Simulation summary

PET-OMAD-S (machine-learned potential) run on TiTa (Cmmm), -0.8% uniaxial strain along [100] finished: mean atomic volume = 17.0 Å³/atom
GGA-PBEsol run on CuBiTe2 (R-3m), at 3 gigapascals finished: mean atomic volume = 24.6 Å³/atom